## W2RuC (Amm2)
DFT (r2SCAN) results
density: 15.71 g/cm³
energy above competing phases: 129 meV/atom
cohesive energy: 7.44 eV/atom
states at Fermi level: 0.41 per eV per atom

## Ti<sub>4</sub>MoNi<sub>3</sub> (Pmma, #51)
DFT (r2SCAN) results
volume: 14.0 Å³ per atom

## Ta6AlBi (F4132), (211) surface
DFT (r2SCAN) results
surface energy: 1.96 J/m²

## CrNi<sub>2</sub>Ir (Pmma, #51)
DFT (r2SCAN) results
largest atomic moment: 2.47 μB
magnetisation: 0.00 T
size of the spin polarisation at Fermi level: 0.00 %
lead of parallel spins over the best other order: -89 meV per magnetic atom

## Pa2W3Si4 (P21/c)
DFT (r2SCAN) results
magnetic moment: 0.00 μB per atom

## Ni18AlO38 (R-3), (0001) surface, no spin
DFT (r2SCAN) results
surface energy: 0.04 J/m²

## Ta<sub>3</sub>Mo<sub>4</sub>C<sub>3</sub> (I4/mmm, #139), spin-restricted
DFT (r2SCAN) results
formation energy: -0.43 eV per atom

## CsLiMgCl4 (P63)
DFT (r2SCAN) results
density: 2.23 g/cm³
energy above competing phases: 59 meV/atom
cohesive energy: 3.47 eV/atom